Calculated properties

MoSi2 (I4/mmm), molybdenum self-interstitial (Mo_i), in an open site, not as a dumbbell, lowest such form found by PBEsol + dilute-defect thermodynamics (remark: not checked against measurements; may not be converged with the cell's size) => effective (Arrhenius) formation energy at 300 °C (stoichiometric crystal) 9.77 eV, effective (Arrhenius) formation energy at 300 °C (0.2 at.% excess Mo) 6.44 eV, effective (Arrhenius) formation energy at 300 °C (0.2 at.% excess Si) 12.15 eV